Formula & Symmetry & System & Theory & Remark & Result \\
\hline
perovskite SrTiO3 & - & (110) film at -0.5% biaxial strain, space group Cm, pseudocubic axes a ≤ b & r2SCAN+rVV10 & not checked against measurements; its symmetry isn't settled & lattice constant a 3.894 Å; lattice constant b 3.896 Å; lattice constant c 3.878 Å; volume per formula unit 58.82 Å³; mean bond angle at the anions that join octahedra 172.9 degrees; largest deviation of a cell angle from 90° 0.5 degrees \\
polar orthorhombic (Pca21) Hf0.5Zr0.5O2 with Ni on 9.38% of the cation sites and compensating vacancies on 4.69% of the O sites & - & stress-free, one quasi-random Zr15Hf14Ni3O61 cell & PBEsol & not checked against measurements & lattice constant a 5.206 Å; lattice constant b 5.026 Å; lattice constant c 5.055 Å \\
h-BN-like GaN with 8.33% B substitution on the cation sublattice, layers constrained to be planar & - & in-plane lattice fixed to that of wurtzite (0001) at +2% biaxial strain, one Ga$_{44}$B$_{4}$N$_{48}$ special quasirandom structure & PBEsol & not checked against measurements & lattice constant a 3.192 Å; lattice constant c 5.008 Å \\
wurtzite GaN with Zn on 16.7% of the cation sites and Ti on 16.7% of the cation sites & - & stress-free, one quasi-random Ga32Zn8Ti8N48 cell & PBEsol & not checked against measurements & lattice constant a 3.211 Å; lattice constant c 5.187 Å \\
Pca2₁ Hf$_{0.5}$Zr$_{0.5}$O$_{2}$ with 6.25% Gd on cation sites, compensated by vacancies on 1.56% of O sites & - & (001) film, +1% biaxial strain, one Hf$_{15}$Zr$_{15}$Gd$_{2}$O$_{63}$ SQS & r2SCAN & not checked against measurements & lattice constant a 5.337 Å; lattice constant b 5.121 Å; lattice constant c 5.081 Å \\
C-alloyed polar Pca2₁ ZrO$_{2}$ with C on 6.25% of cation sites & - & σ = 0, single SQS configuration, Zr$_{30}$C$_{2}$O$_{64}$ & r2SCAN & not checked against measurements & lattice constant a 5.282 Å; lattice constant b 5.084 Å; lattice constant c 5.096 Å \\
layered hexagonal (held flat) AlN with Sc on 33.3% of the cation sites, with the dopants confined to every second basal plane & - & stress-free, Al32Sc16N48 cell & r2SCAN+rVV10 & - & lattice constant a 3.438 Å; lattice constant c 4.281 Å \\
layered hexagonal (held flat) ZnO with uncompensated vacancies on 4.17% of the O sites & - & no applied stress or strain, modeled with a Zn$_{48}$O$_{46}$ cell & LDA & not checked against measurements & lattice constant a 3.344 Å; lattice constant c 4.441 Å \\
Sr and Ge co-doped wurtzite GaN (8.33% and 8.33% of cation sites, respectively) & - & σ = 0, single SQS configuration, Ga$_{40}$Sr$_{4}$Ge$_{4}$N$_{48}$ & PBEsol & not checked against measurements & lattice constant a 3.239 Å; lattice constant c 5.273 Å \\
Pca2₁ HfO$_{2}$ with 3.12% Ca on cation sites, compensated by vacancies on 1.56% of O sites & - & (001) film, +2% biaxial strain, one Hf$_{31}$CaO$_{63}$ SQS & LDA & not checked against measurements & lattice constant a 5.289 Å; lattice constant b 5.080 Å; lattice constant c 4.952 Å \\
RbHg$_{2}$ & Imma, No. 74 & axes labelled in order of increasing length, a to c & r2SCAN & - & lattice constant a 5.356 Å; lattice constant b 8.390 Å; lattice constant c 9.297 Å \\
8-formula-unit anatase TiO$_{2}$ supercell with 1 Si substituted for Ti & - & film orientation: (001), biaxial strain: +2%, space group: P$\bar{4}$2m, axes: ideal anatase cell with a ≤ b & PBEsol & not checked against measurements & lattice constant a 3.803 Å; lattice constant b 3.803 Å; lattice constant c 9.246 Å; volume per formula unit 33.43 Å³ \\